With HSE, we obtain for phosphorus replacing selenium in a sheet of Sb2SeTe2 (25% P substitution) (remark: doubtful: the k-mesh, or the interpolation on it, may be too coarse) a net spin magnetic moment per cell of 1 μ_B and a max. atomic spin moment m_s of 0.102 μ_B.
Calculations on a neutral hydrogen vacancy in H2Mg2O3 [No. 164] (supercell of 28 atoms) with rev-vdW-DF2 yield a net spin magnetic moment per cell of 1 μ_B and a max. atomic spin moment m_s of 0.500 μ_B.
Calculations on selenium replacing bromine in BrCdS2Sb [No. 12] (25% Se substitution) with AM05 yield a net spin magnetic moment per cell of 1 μ_B and a max. atomic spin moment m_s of 0.742 μ_B.
With r²SCAN, we obtain for a neutral lithium vacancy in HLi4P [No. 15] (supercell of 24 atoms) (remark: doubtful) a net spin magnetic moment per cell of 0.500 μ_B and a max. atomic spin moment m_s of 0.109 μ_B.